Simulation summary

LAK on r²SCAN geometries gives an O atom (bonded to 2 In and 1 Ga; 1.52 Å from the defect) at interstitial H (charge +1; as a hydroxyl; nearest metals Ga at 2.5 Å, In at 2.6 Å, In at 2.7 Å, In at 2.9 Å and Ga at 2.9 Å) in amorphous InGaZnO4 (remark: such values missed their lab check; a learned potential made the glass; includes a lasting rearrangement of the glass) a ¹⁷O quadrupole coupling constant (C_Q) of -2.51 MHz.